When orthorhombic KBaIr4Sb4 (Cmmm, no. 65) is calculated with r²SCAN+rVV10, the density is 9.70 g cm⁻³, the energy relative to competing phases is 66 meV per atom, the cohesive energy (E_coh) is 4.91 eV per atom and the total DOS at the Fermi energy is 0.41 per eV per atom. When monoclinic Na4SnW3O12 (Cc, no. 9) is calculated with r²SCAN+rVV10, the density is 5.30 g cm⁻³, the energy relative to competing phases is 78 meV per atom and the cohesive energy (E_coh) is 5.57 eV per atom.